Ba3MgAg2 intermetallic (P4/mmm), (110) slab, slab thickness = 8.6 Å; r2SCAN+SOC (remark: doubtful: it includes the strain energy of another functional's geometry); surface energy: 0.44 J/m2